Computed values

* Co<sub>16</sub>Si<sub>15</sub>As [R3, no. 146]: DFT (r2SCAN) crystallographic density D<sub>x</sub> 6.87 g/cm3, formation energy with respect to competing phases 156 meV per atom, atomization energy per atom 4.95 eV atom⁻¹, total density of states (TDOS) at E<sub>F</sub> 0.32 per eV per atom
* yttrium triamide [R-3, no. 148]: hybrid DFT (HSE06) calculated lowest direct bandgap 4.81 eV
* ZnNi<sub>3</sub>O<sub>4</sub>(1 0 0) slab [I4/mmm, no. 139], slab: large: the study of adsorption in HSE06 (starting from r²SCAN's structures) OH adsorption energy (HSE06) 1.96 eV
* CsLa<sub>2</sub>PS<sub>2</sub> [P-3m1, no. 164]: G₀W₀@r²SCAN calculated E<sub>g</sub>^QP (G₀W₀) 1.91 eV
* WTe<sub>4</sub>O<sub>5</sub>F<sub>20</sub> [P-1, no. 2]: hybrid DFT (HSE06) calculated lowest direct bandgap 5.32 eV, calculated band gap in the presence of spin-orbit coupling 5.29 eV
* Mo<sub>3</sub>Ge<sub>2</sub>Si<sub>4</sub> [I4/mmm, no. 139]: DFT (r2SCAN) magnetic moment per atom 0.00 μB/atom
* Cs<sub>2</sub>NiAl<sub>4</sub>Si<sub>2</sub> [I4/mmm, no. 139]: r²SCAN+rVV10 mean surface energy of the equilibrium morphology 0.25 J/m2, area fraction of the dominant facet family in the Wulff shape 77 %, Wulff shape flatness 5.94, elongation of the Wulff shape 1, sphericity Ψ of the equilibrium particle shape 0.56, formation energy ΔE<sub>f</sub> for a 5 nm crystallite -0.161 eV atom⁻¹
* Ti<sub>5</sub>SiSb<sub>3</sub> [P6<sub>3</sub>/mcm, no. 193]: DFT-PBEsol crystallographic density D<sub>x</sub> 6.79 g/cm3, formation energy with respect to competing phases -9 meV per atom, total density of states (TDOS) at E<sub>F</sub> 0.52 per eV per atom
* GeAs<sub>2</sub>O<sub>7</sub> [P2<sub>1</sub>/c, no. 14]: hybrid DFT (HSE06) calculated lowest direct bandgap 4.67 eV, calculated band gap in the presence of spin-orbit coupling 4.58 eV
* ordered In<sub>0.125</sub>Ga<sub>0.875</sub>As(1 1 0) slab [F-43m, no. 216]: band alignment (HSE06, as a correction to r²SCAN+rVV10) height of the HSE06 conduction band edge above the water reduction level at pH 7 -0.09 eV, HSE06 driving force for water oxidation at pH 7 0.00 eV, limiting overpotential available for splitting neutral water on the most stable crystal face at the HSE06 level -0.09 eV
* Ca2Fe2N3 [C2/m], (001) surface: the study of adsorption in HSE06+D4 (starting from r²SCAN's structures) adsorption energy E<sub>ads</sub> of CO calculated using HSE06 with the D4 dispersion correction -1.87 eV
* ZrRu<sub>2</sub>Si<sub>2</sub> [I4/mmm, no. 139]: DFT (r2SCAN) bulk modulus 202 GPa
* Sc<sub>2</sub>Hf<sub>3</sub>Ge<sub>4</sub>(1 0 0) slab [Pnma, no. 62]: DFT (r2SCAN) E<sub>vac</sub> − E<sub>F</sub> 3.66 eV
* Sr<sub>29</sub>La<sub>2</sub>O<sub>32</sub>(0 0 1) slab [I4/mmm, no. 139]: DFT (r2SCAN) specific surface energy 1.41 J/m2
* Bi<sub>3</sub>PtGe<sub>2</sub>O<sub>11</sub> [Pc, no. 7], point defect V<sub>O</sub><sup>×</sup>: DFT (r2SCAN) vacancy-induced Δμ<sub>tot</sub> 1.4 Bohr magnetons
* Ta2NbW2Re4 [I4/mmm]: DFT (r2SCAN) magnetic moment per atom 0.00 μB/atom
* HfBe2 [P6/mmm], (10-12) surface: DFT (r2SCAN) specific surface energy 2.47 J/m2
* Ti2Al2N [P-3m1], (01-12) surface: DFT-PBEsol E<sub>vac</sub> − E<sub>F</sub> 3.92 eV
* MnFe<sub>3</sub>SiSe<sub>2</sub>Cl<sub>2</sub> [P3m1, no. 156]: DFT (r2SCAN) (remark: the magnetic order is undecided) maximum local moment m<sub>max</sub> 4.51 Bohr magnetons, saturation magnetic polarisation J<sub>s</sub> 0.76 T, spin polarization ratio at the Fermi energy (absolute value) 48 %, energy of the lowest non-ferromagnetic order relative to the ferromagnetic state 0.0 meV per magnetic atom
* Mg15CdO16 [P4/mmm]: hybrid DFT (HSE06) magnetic moment per atom 0.00 μB/atom
* YThSi<sub>2</sub>(0 1 0) slab [Cmcm, no. 63]: DFT (r2SCAN) specific surface energy 1.35 J/m2
* SiC<sub>2</sub>H<sub>4</sub>F<sub>4</sub> [P-1, no. 2]: hybrid DFT (HSE06) calculated lowest direct bandgap 6.48 eV
* CuAlSi<sub>2</sub>TeS<sub>5</sub> [P2, no. 3]: DFT (r2SCAN) crystallographic density D<sub>x</sub> 3.37 g/cm3, formation energy with respect to competing phases 75 meV per atom, atomization energy per atom 4.05 eV atom⁻¹
* metatelluric acid [P2<sub>1</sub>/c, no. 14]: hybrid DFT (HSE06) calculated lowest direct bandgap 4.03 eV